two-atom system of uncharged Ge and Xe in free space, lowest electronic state found, positive if the Xe end is positive by scalar-relativistic r2SCAN → electric dipole moment μ(r = 2.2 Å) 3.43 D, electric dipole moment μ(r = 2.4 Å) 3.02 D, electric dipole moment μ(r = 2.6 Å) 2.59 D, electric dipole moment μ(r = 2.8 Å) 2.16 D, electric dipole moment μ(r = 3 Å) 1.75 D
bare Ru(0001) surface, reaction [C4H7O]* + Hf(MeCp)2Me(OMe) → Me* + [C4H7O]Hf(MeCp)2(OMe)* (Hf(MeCp)2Me(OMe) = methoxo(methyl)bis(methylcyclopentadienyl)hafnium) at a full inhibitor layer of butanal (bound by butanal → C4H7O* + ½ H2; 3.8 per nm²), less one molecule per cell,, 1.57 nm² cell by r2SCAN+rVV10 (remark: not checked against measurements) → reaction energy from the separated reactants to the adsorbed products -1.63 eV
bare Mo(110) surface, inhibitor layer of 1-octanethiol (bound by OctSH → C8H17S* + ½ H2), 1.54 nm² cell by RPBE//r2SCAN+rVV10 (remark: r2SCAN+rVV10 missed its lab check on layers' densities and losses) → stepwise reaction energy per added molecule for a coverage increase from 3.9 to 4.6 molecules/nm² -0.88 eV, stepwise reaction energy per added molecule for a coverage increase from 4.6 to 5.2 molecules/nm² 0.83 eV, stepwise reaction energy per added molecule for a coverage increase from 5.2 to 5.9 molecules/nm² 0.66 eV, stepwise reaction energy per added molecule for a coverage increase from 5.9 to 6.5 molecules/nm² 6.30 eV
amorphous InGaZnO4 (cooled at 3 K/ps), O atom (bonded to 2 Ga and 1 Zn; 3.11 Å from the defect) at interstitial H (charge -1; as a hydroxyl; nearest metals Ga at 2.4 Å, Zn at 2.5 Å, Ga at 2.5 Å, Zn at 2.7 Å and Zn at 2.8 Å) by HSE06 on r2SCAN geometries (remark: such values missed their lab check; a learned potential made the glass; it may ionize in a larger cell; metals trap two of the electrons, and in HSE06 such forms are almost never as stable as charge +1; includes a lasting rearrangement of the glass) → nuclear quadrupole coupling constant C_Q of ¹⁷O 5.04 MHz